DFT results

formula	space group	method	result
GaMgIO₆	P3̄1c	DFT-r2SCAN	nearest-neighbour I–O distance 1.88 Å; nearest-neighbour Ga–O distance 1.97 Å; nearest-neighbour Mg–O distance 2.16 Å
Ag₄SiO₄	P4₂/n	DFT-r2SCAN	nearest-neighbour Si–O distance 1.64 Å; nearest-neighbour Ag–O distance 2.12 Å
Mn₂IBr₂F	P3m1	r2SCAN+U+rVV10	nearest-neighbour Mn–F distance 2.31 Å; nearest-neighbour Mn–Br distance 2.70 Å; nearest-neighbour Mn–I distance 2.83 Å
RhPtO₂	R3̄m	DFT-r2SCAN	nearest-neighbour Pt–O distance 2.00 Å; nearest-neighbour Rh–O distance 2.03 Å